RaZn2P2 (space group I4/mmm) by r²SCAN -> mean Bader charge on radium atoms 1.43 e, mean Bader charge on zinc atoms 0.62 e, mean Bader charge on phosphorus atoms -1.33 e
Ni(IO3)2·2H2O (space group Pbca) by r2SCAN+rVV10 -> mean Bader charge on nickel atoms 1.35 e, mean Bader charge on hydrogen atoms 0.63 e, mean Bader charge on iodine atoms 2.70 e, mean Bader charge on oxygen atoms -1.16 e
C12H15ClO3 (space group P-1) by r2SCAN+rVV10 -> mean Bader charge on carbon atoms 0.21 e, mean Bader charge on hydrogen atoms 0.09 e, mean Bader charge on oxygen atoms -1.19 e, mean Bader charge on chlorine atoms -0.32 e
HfPtSi (space group Pnma) by r²SCAN -> mean Bader charge on hafnium atoms 1.69 e, mean Bader charge on platinum atoms -1.54 e, mean Bader charge on silicon atoms -0.14 e